First-principles data

Compound; System; Theory; Remark; Isotropic ⁶⁷Zn hyperfine coupling a [MHz]; Axial ⁶⁷Zn hyperfine coupling b (A∥ = a + 2b) [MHz]
wurtzite ZnO; N at an interstitial site (N_i), charge +1, spin 1, about Cs symmetry, nucleus: Zn with 4 O at 1.92 to 2.13 Å, 2.85 Å from the atom with the most spin; r²SCAN on HSE06 geometries; the isotropic part lacks core polarization; 3.63; 1.10